We ran RPBE with the computational hydrogen electrode on Pt(111) at −0.4% strain and found that its ORR overpotential η_ORR is 0.511 V and its HER overpotential is 0.16 V. When Au/Ir/Pd(111) at −0.3% strain is calculated with RPBE with the computational hydrogen electrode, the ORR overpotential η_ORR is 0.774 V. When Ir₃Au/Ru/Rh(111) (ε = +1%) is calculated with RPBE with the computational hydrogen electrode, the ORR overpotential η_ORR is 0.944 V. We ran RPBE with the computational hydrogen electrode on the Au/Ag/Pd(111) surface strained by +1.5% and found that its ORR overpotential η_ORR is 0.945 V. We ran RPBE with the computational hydrogen electrode on Pt/Pd/Ir(111) at −1.5% strain and found that its ORR overpotential η_ORR is 0.405 V.